| Crystal | Space group | Case | Theory | Result |
|---|---|---|---|---|
| triclinic Ba6Cu5Ge4Li5MgS24Si2 | P1, #1 | P_S | the study of a defect (r²SCAN, against HSE06's band edges) | peak energy of the acceptor's emission 1.14 eV; defect's formation energy in mid-gap, under the growth that favours it 1.22 eV |
| monoclinic O5TeZr | C2/c, #15 | - | DFT (r2SCAN) | volume 12.6 Å³ per atom |
| monoclinic F4O4Sn3 | P2_1/c, #14 | - | r²SCAN+rVV10 | shear modulus 32 GPa; Young's modulus 84 GPa |
| monoclinic B12V5 | C2/m, #12 | - | DFT (r2SCAN) | calculated band gap 0.00 eV |
| hexagonal C8TaW7 | P-6m2, #187 | - | DFT (r2SCAN) | net moment 0.00 μB per atom |
| CsHf12B16Sb8 | P-3m1 | - | r²SCAN+rVV10 | volume 17.4 Å³ per atom |
| cubic Al3Si | Pm-3m, #221 | - | DFT (r2SCAN) | density 2.95 g/cm³; cohesive energy 3.71 eV/atom; states at Fermi level 0.363 per eV per atom |
| orthorhombic Hf3NSc | Pmn2_1, #31 | (001) facet | DFT (r2SCAN) | surface energy 2.06 J/m² |
| scheelite-type KO4Tc | - | - | r²SCAN+rVV10 | net moment 0.00 μB per atom |
| cubic Co4HfMn | F-43m, #216 | elements: metals | DFT (r2SCAN) | energy of the cheapest swap of two unlike atoms 0.68 eV |
| KMg3Ti2Sb3O15 | P-3 | - | r²SCAN+rVV10 | density 4.84 g/cm³; energy above competing phases 47 meV/atom; cohesive energy 5.25 eV/atom |
| Na2TaNbTe4 | Pmmn | - | r²SCAN+rVV10 | energy of formation -0.70 eV per atom |